Calculated properties

compound	symmetry	case	theory	remark	result	measured
RbKSiF2Cl4	Cm, monoclinic	-	vdW-DF3-opt1	-	conduction-band effective mass 0.60 m_e	-
SnHfS2Se2	C2/m, monoclinic	-	rev-vdW-DF2	doubtful: it includes the strain energy of another functional's geometry	E_f -0.93 eV atom⁻¹	-
Ti2Si3C5	R3m, rhombohedral	-	r²SCAN	-	lowest ω_opt(Γ) (< 0 if imaginary) 85.62 cm-1; average lattice thermal conductivity at 300 K 95.32 W m⁻¹ K⁻¹; lattice contribution to the thermal conductivity normal to the c axis at 300 K 127.2 W m⁻¹ K⁻¹; Tr(κL)/3 at 300 K with zero isotopic mass variance 106.0 W m⁻¹ K⁻¹	-
PtFe2Mn	I4/mmm, tetragonal	-	MACE-MPA-0 (machine-learned potential)	not the ground state; doubtful: it relaxed to a cell whose proportions differ from the given one's by over 8%	elastic constant C44 105.3 GPa; Poisson's ratio (Hill) 0.281; isotropic aggregate VP 4.647 km/s; transverse acoustic velocity vT in polycrystalline form 2.566 km/s; Debye temperature from elastic wave velocities 362.0 K	-
bismuth tellurium iodide	P3m1, trigonal	-	DSH	-	computed VBM–CBM gap 1.76 eV	optical gap 0.45 eV (295 K, indirect edge, includes energy of participating phonon, absorption edge)
Ba2Rh2Zn	R-3m	-0.8% biaxial strain in the (0001) plane	r²SCAN	-	strain perpendicular to the (0001) plane 0.100 %	-
Sn2AuCu2Ag	I4mm, tetragonal	[110], [001] shear strain component = +5.4%	PET-OMat-S (machine-learned potential)	-	ΔE vs. the undeformed cell 3.511 meV per atom; shearing stress 0.951 GPa	-
MgNa2Cl4	Cmmm, orthorhombic	-	r²SCAN	-	maximum phonon frequency at Γ (simulation cell) 304.0 cm-1	-
ordered Cd0.5Zn0.5PbAs2	I-4, tetragonal	-	GGA-PBEsol	-	elastic constant C33 72.80 GPa; elastic constant C44 30.02 GPa; Poisson's ratio (Hill) 0.315; isotropic aggregate VP 3.496 km/s; transverse acoustic velocity vT in polycrystalline form 1.817 km/s; Debye temperature from elastic wave velocities 199.8 K	-
YNiAuZn	R3m	+0.75% biaxial strain in the (0001) plane	MS-PBEl	-	V/N 18.5 Å3/atom	-
ordered Cd0.25Mg0.5Zn0.25Se0.25Te0.75	Amm2, orthorhombic	-	HSE	without LO-TO splitting	highest optical phonon frequency at Γ 277 cm-1	-
ordered CuS0.5Te0.5	P-4m2, tetragonal	+2.4% biaxial strain parallel to (100)	HSE	-	mean density of states in a window of roughly ±0.2 eV centred on EF 0.491 states/eV per atom; average Fermi velocity 5.537 10⁵ m/s	-